Formula  Space group  System  Theory  Remark  Result
MgO  -  Li<sub>Mg</sub>–Li<sub>Mg</sub> center, charge -1, spin 1/2, about C2v symmetry, nucleus: Mg with 6 O at 2.09 to 2.17 Å, 4.59 Å from the atom with the most spin, mean of 2 alike  PBEsol on HSE06 geometries  HSE06, which gave the structure, may spread the hole too far  quadrupole coupling eQVzz/h of ²⁵Mg 2.10 MHz; net spin on the atom (in its Voronoi cell) 0.001 electrons
vitreous Hf<sub>2</sub>Si<sub>2</sub>O<sub>5</sub>N<sub>2</sub>  -  reaction Si-N + H2 → Si-H + H-N of one molecule with one Si-N bond, at one 1.74 Å bond picked as typical, with the attacked Si bonded to 1 O and 3 N, and the leaving N to 2 Si and 1 Hf at angles of 91° and 138° to the bond  rev-vdW-DF2 on r2SCAN+rVV10 geometries  the same calculation in r2SCAN+rVV10 missed its lab check on reaction energies; a learned potential made the glass; the search is unsure in glasses with a metal; the attacked bond doesn't fully break  reaction energy (from the free gas and the empty glass, negative if favourable) 1.17 eV
S(ads) on the Al-terminated (110) face of Al<sub>3</sub>Ta  -  S coverage 1.4 atoms/nm², lowest-energy site  rev-vdW-DF2  -  vibrational frequency of S in the fixed host (lowest of three modes) 149 cm⁻¹; vibrational frequency of S in the fixed host (middle of three modes) 269 cm⁻¹; vibrational frequency of S in the fixed host (highest of three modes) 318 cm⁻¹
Mo(s) formation from Mo(PF<sub>3</sub>)<sub>6</sub>(g) and 18 CH<sub>3</sub>CH(CH<sub>3</sub>)OH(g) with 18 CH<sub>3</sub>C(CH<sub>3</sub>)O(g), 6 PH<sub>3</sub>(g) and 18 HF(g) as by-products  -  -  rev-vdW-DF2  this method missed its lab check, putting depositions too far uphill  reaction free energy with each gas at 1 bar (300 °C) -0.49 eV
In-Ga-O in the amorphous phase (In:Ga at. ratio 1:5)  -  O atom (bonded to 3 Ga; 2.67 Å from the defect) at an O vacancy holding two H (charge 0; as two H on metals; the missing O was bonded to 3 Ga; nearest metals Ga at 1.9 Å, Ga at 2.0 Å, Ga at 2.1 Å, Ga at 3.7 Å and Ga at 3.9 Å)  r2SCAN  not checked against measurements; a learned potential made the glass; with the core hole its sign may differ  initial-state O 1s binding-energy shift (relative to its element's mean in the defect-free film) 0.55 eV; initial-state O 1s binding-energy shift (relative to the same atom without the defect) -0.18 eV
gaseous Cr(CO)4(PMe3)  -  name: tetracarbonyl(trimethylphosphine)chromium  ωB97X-D3(BJ)  -  zero-point energy 4.086 eV
reaction Ru(dmbd)(CO)3* → Ru(dmbd)(CO)2* + CO* on Al/Ru-terminated RuAl(110)  -  dmbd: 2,3-dimethylbutadiene  RPBE//rev-vdW-DF2  this method puts whole depositions too far uphill  reaction energy (each species adsorbed separately) -1.65 eV
alpha-quartz GeO2  P3121  interstitial Co, in the lowest form on its migration path  r2SCAN  a rival form or path lies close; the supercell may bias an open shell's anisotropy; not checked against measurements  lowest principal value of the elastic dipole (positive if it expands the crystal) (charge +2, Fermi level at the valence band top) 0.4 eV; middle principal value of the elastic dipole (positive if it expands the crystal) (charge +2, Fermi level at the valence band top) 2.8 eV; highest principal value of the elastic dipole (positive if it expands the crystal) (charge +2, Fermi level at the valence band top) 3.0 eV
MoN  Pnma  interstitial Cl, most stable site, Cl takes a site of N and pushes that atom out, Cl next to 6 Mo and 7 N, host N displaced off the lattice sites  r2SCAN  -  vibrational energy ħω of Cl in the fixed host (lowest of three modes) 42 meV; vibrational energy ħω of Cl in the fixed host (middle of three modes) 46 meV; vibrational energy ħω of Cl in the fixed host (highest of three modes) 47 meV
bare Pt(111) surface  -  Co atom (in C11H10Co2O5; bonded to 4 C, and to Pt of the surface) of the adsorbed product of the step CCTBA → CO* + C11H10Co2O5* (CCTBA dissociates at its Co-C bond), surface concentration Γ = 0.94 nm⁻²  RPBE ΔSCF on r2SCAN+rVV10 geometries  its lab check passed, but had no case like this; the program warned about the relaxation's electronic state; its calibration, in a metal, may not carry over; the product may have lower forms; less sure for a transition metal in a compound  core-level Co 2p3/2 binding energy (from the Fermi level, calibrated to one measured line) 779.15 eV
chlorinated monoclinic HfO2(-111), with 9.2 Cl per nm²  -  reaction Hf(CH3COO)2* + 2 Cl* → Hf vacancy + HfCl2(CH3COO)2(g) at a top Hf atom (originally bonded to 4 O and 3 Cl), 1.31 nm² cell  RPBE//r2SCAN+rVV10  not checked against measurements; includes the strain of a crowded layer; may include a rearrangement of the surface  desorption energy of the etch product -0.48 eV
β-Si3N4(0001) with 6.0 NH2 and 6.0 NH per nm²  -  reaction N-H* + Mg(EtCp)2 → N-Mg(EtCp)* + EtCpH (first ligand exchange), 1.50 nm² cell  r2SCAN+rVV10  -  zero-point correction to the activation barrier (from the adsorbed state) -0.12 eV; zero-point correction to the transition-state energy (relative to the separated reactants) -0.11 eV; zero-point correction to the reaction energy (from the separated reactants to the separated products) -0.04 eV